First-principles data

CoSi (P2$_1$3), nitrogen atoms inserted at random interstitial positions, 12.0 for every 100 sites of the host lattice, starting from ferromagnetic order
functional: DFT (PBEsol)
remark: not fully relaxed
typical d$_{NN}$(N–N): 2.89 Å
typical d$_{NN}$(N→Co): 1.87 Å
typical d$_{NN}$(N→Si): 1.74 Å
typical d$_{NN}$(Co–Co): 2.62 Å
typical d$_{NN}$(Co→Si): 2.26 Å
typical d$_{NN}$(Si–Si): 2.63 Å